- gas-phase ligand exchange Al(CH3)2Cl + Si(CH3)3(N(CH3)2) → Al(N(CH3)2)(CH3)2 + SiCl(CH3)3: ωB97M-V//ωB97X-D3(BJ) (remark: not checked against measurements) activation enthalpy ΔH‡ at 298 K for the singlet pathway from isolated reactants 27.0 kJ/mol
- the gas-phase protolysis ZrCl4 + HN(CH3)2 → Zr(N(CH3)2)Cl3 + HCl: ωB97M-V//ωB97X-D3(BJ) (remark: this method missed its lab check on activation energies; the saddle lies below the separated products) activation enthalpy ΔH‡ at 298 K for the singlet pathway from isolated reactants 53.6 kJ/mol
- gas-phase oxidative addition Ru(C2H5)Cp(CO) + HBr → RuH(C2H5)CpBr(CO): PW6B95-D3(BJ)//ωB97X-D3(BJ) (remark: the same calculation in ωB97M-V missed its lab check on activation energies) activation enthalpy ΔH‡ at 298 K for the singlet pathway from isolated reactants 24.7 kJ/mol
- SiH2I2 + H2O2 → SiHI2OOH + H2 (gas-phase protonolysis): ωB97M-V//ωB97X-D3(BJ) (remark: this method missed its lab check on activation energies) activation enthalpy ΔH‡ at 298 K for the singlet pathway from isolated reactants 132.8 kJ/mol
- the gas-phase oxidative addition Ru(chd)(CO)2 + H2S → RuH(chd)(SH)(CO)2, chd: 1,3-cyclohexadiene: ωB97M-V//ωB97X-D3(BJ) (remark: this method missed its lab check on activation energies) activation enthalpy ΔH‡ at 298 K for the singlet pathway from isolated reactants -32.2 kJ/mol
- WCl5 + HBr → WBrCl4 + HCl (gas-phase protonolysis): PBE0-D3(BJ)//ωB97X-D3(BJ) (remark: the same calculation in ωB97M-V missed its lab check on activation energies; strong spin-orbit coupling is left out) enthalpy of the doublet transition state relative to the separated reactants at 298 K -3.5 kJ/mol
- the gas-phase protolysis MoO2F2 + (CH3)3CNH2 → MoO2((CH3)3CNH)F + HF: PW6B95-D3(BJ)//ωB97X-D3(BJ) (remark: the same calculation in ωB97M-V missed its lab check on activation energies) activation enthalpy ΔH‡ at 298 K for the singlet pathway from isolated reactants 18.9 kJ/mol
- gas-phase oxidative addition of HBr to RhCl(CO)2 to form RhHBrCl(CO)2: PW6B95-D3(BJ)//ωB97X-D3(BJ) (remark: the same calculation in ωB97M-V missed its lab check on activation energies) activation enthalpy ΔH‡ at 298 K for the singlet pathway from isolated reactants -33.4 kJ/mol
- SiCl4 + CH3SH → SiCl3SCH3 + HCl (gas-phase protonolysis): CCSD(T)//ωB97X-D3(BJ) (remark: the same calculation in ωB97M-V missed its lab check on activation energies) activation enthalpy ΔH‡ at 298 K for the singlet pathway from isolated reactants 137.7 kJ/mol
- WBr2F3 + HF → WBrF4 + HBr (gas-phase protonolysis): PW6B95-D3(BJ)//ωB97X-D3(BJ) (remark: the same calculation in ωB97M-V missed its lab check on activation energies; the saddle lies below the separated products; strong spin-orbit coupling is left out) enthalpy of the doublet transition state relative to the separated reactants at 298 K -13.6 kJ/mol
- gas-phase abstraction Cu(hfac)(cod) + OH → Cu(cyclo[CH2CH2CHCHCH2CHCHCH])(hfac) + H2O, cod: 1,5-cyclooctadiene, hfac: hexafluoroacetylacetonate: r²SCAN-D4//ωB97X-D3(BJ) (remark: the same calculation in ωB97M-V missed its lab check on activation energies) enthalpy of the doublet transition state relative to the separated reactants at 298 K -82.8 kJ/mol
- gas-phase ligand-exchange reaction ZrF4 + SiH(CH3)3 → ZrHF3 + SiF(CH3)3: PBE0-D3(BJ)//ωB97X-D3(BJ) (remark: not checked against measurements) activation enthalpy ΔH‡ at 298 K for the singlet pathway from isolated reactants 78.9 kJ/mol
- the gas-phase ligand exchange Si(CH2CH3)3(CH3) + Zn(C2H5)2 → Si(CH2CH3)4 + Zn(C2H5)(CH3): ωB97M-V//ωB97X-D3(BJ) (remark: not checked against measurements) activation enthalpy ΔH‡ at 298 K for the singlet pathway from isolated reactants 201.3 kJ/mol
- the gas-phase abstraction Rh(EtCp)(CO)2 + OH → Rh(cyclo[C(CHCH3)CHCHCHCH])(CO)2 + H2O: r²SCAN-D4//ωB97X-D3(BJ) (remark: the same calculation in ωB97M-V missed its lab check on activation energies) enthalpy of the doublet transition state relative to the separated reactants at 298 K -59.6 kJ/mol
- the gas-phase abstraction SnCl4 + GeH3 → SnCl3 + GeH3Cl: ωB97M-V//ωB97X-D3(BJ) (remark: this method missed its lab check on activation energies) enthalpy of the doublet transition state relative to the separated reactants at 298 K 16.8 kJ/mol
- gas-phase reaction Ru(C2H5)Cp(CO)2 + BCl3 → RuCpCl(CO)2 + BCl2CH2CH3: r²SCAN-D4//ωB97X-D3(BJ) (remark: not checked against measurements) activation enthalpy ΔH‡ at 298 K for the singlet pathway from isolated reactants 44.5 kJ/mol
- Sn(CH3)3I + HI → Sn(CH3)2I2 + CH4 (gas-phase protonolysis): ωB97M-V//ωB97X-D3(BJ) (remark: this method missed its lab check on activation energies) activation enthalpy ΔH‡ at 298 K for the singlet pathway from isolated reactants 85.9 kJ/mol
- WO(NH2)2Cl2 + NH3 → WO(NH2)3Cl + HCl (gas-phase protonolysis): PW6B95-D3(BJ)//ωB97X-D3(BJ) (remark: the same calculation in ωB97M-V missed its lab check on activation energies) activation enthalpy ΔH‡ at 298 K for the singlet pathway from isolated reactants 37.5 kJ/mol
- the gas-phase protolysis Ga(CH3)2(OH) + H2O → Ga(CH3)(OH)2 + CH4: r²SCAN-D4//ωB97X-D3(BJ) (remark: the same calculation in ωB97M-V missed its lab check on activation energies) activation enthalpy ΔH‡ at 298 K for the singlet pathway from isolated reactants 34.7 kJ/mol
- the gas-phase ligand exchange GeH4 + Al(CH3)2Cl → GeH3Cl + AlH(CH3)2: CCSD(T)//ωB97X-D3(BJ) (remark: not checked against measurements; the saddle lies below the separated products; its basis overbinds saddles with such heavy atoms, so the barrier is probably too low) activation enthalpy ΔH‡ at 298 K for the singlet pathway from isolated reactants 105.9 kJ/mol
- gas-phase abstraction reaction of WO2Cl2 with GeH3 to give WO2Cl and GeH3Cl: CCSD(T)//ωB97X-D3(BJ) (remark: the same calculation in ωB97M-V missed its lab check on activation energies; the saddle lies below the separated products; strong spin-orbit coupling is left out; its basis overbinds saddles with such heavy atoms, so the barrier is probably too low) enthalpy of the doublet transition state relative to the separated reactants at 298 K 17.5 kJ/mol
- gas-phase ligand-exchange reaction TaH3(CH3O)2 + SiH4 → TaH4(CH3O) + SiH3OCH3: PBE0-D3(BJ)//ωB97X-D3(BJ) (remark: not checked against measurements; the saddle lies below the separated products) activation enthalpy ΔH‡ at 298 K for the singlet pathway from isolated reactants 45.9 kJ/mol
- WCl6 + PH3 → W(PH2)Cl5 + HCl (gas-phase protonolysis): ωB97M-V//ωB97X-D3(BJ) (remark: this method missed its lab check on activation energies) activation enthalpy ΔH‡ at 298 K for the singlet pathway from isolated reactants 114.4 kJ/mol
- the gas-phase ligand exchange WOF4 + SiH2Cl2 → WH(O)F3 + SiHCl2F: ωB97M-V//ωB97X-D3(BJ) (ωB97X-V for some structures) (remark: not checked against measurements) activation enthalpy ΔH‡ at 298 K for the singlet pathway from isolated reactants 71.5 kJ/mol